r²SCAN predicts that a neutral Hf-on-Fe antisite in C15 HfFe2 [Fd-3m] (24-atom cell, Hf-rich) (remark: doubtful: it includes the strain energy of another functional's geometry) has a defect formation energy of 1.32 eV.

PET-OMat-S (machine-learned potential) predicts that a neutral Ge interstitial in Ge5Si [R3] (24-atom cell, Si-rich) has a defect formation energy of 2.79 eV.

PET-OMat-S (machine-learned potential) gives a neutral H interstitial in chalcopyrite CuGaS2 [I-42d] (32-atom cell, from the pure elements) a defect formation energy of 1.33 eV.

PBEsol predicts that a neutral Li interstitial in NbP [I41md] (36-atom cell, P-rich) has a defect formation energy of 0.94 eV.

rev-vdW-DF2 gives a neutral Mo vacancy in WMoTe4 [P-6m2] (24-atom cell, from the pure elements) a defect formation energy of 3.05 eV.

PBEsol gives neutral antisite Sc on the In sublattice (Sc_In) in scandium indium nitride (Sc3InN4) [I4/mmm] (32-atom cell, from the pure elements) a defect formation energy of -4.82 eV.

PBEsol gives a neutral O interstitial in TaNbN [P31m] (27-atom cell, from the pure elements) a defect formation energy of -1.38 eV.

r²SCAN predicts that the neutral Mg vacancy (V_Mg) in α-PbO2-type MgH2 (24-atom cell, H-rich) has a defect formation energy of 2.14 eV.

MACE-MPA-0 (machine-learned potential) predicts that the neutral Ga vacancy (V_Ga) (site 3 of 3) in indium gallium nitride (InGaN2) [P3m1] (36-atom cell, from the pure elements) has a defect formation energy of 6.08 eV.

PBE predicts that the neutral Fe vacancy (V_Fe) in zinc iron nickel oxide (ZnFeNiO4) [Imma] (28-atom cell, from the pure elements) has a defect formation energy of 3.82 eV.

LAK predicts that neutral antisite Li on the Si sublattice (Li_Si) in Li2SiO3 [Cmc21] (48-atom cell, from the pure elements) (remark: doubtful: it includes the strain energy of another functional's geometry) has a defect formation energy of 10.05 eV.

WC predicts that the neutral Y vacancy (V_Y) (site 2 of 2) in lanthanum yttrium phosphide (LaY3P4) [I4/mmm] (32-atom cell, from the pure elements) (remark: doubtful: it includes the strain energy of another functional's geometry) has a defect formation energy of 7.35 eV.